DFT results

- Sr3Co2O6 (space group C2/m): HSE theoretical energy band gap 2.49 eV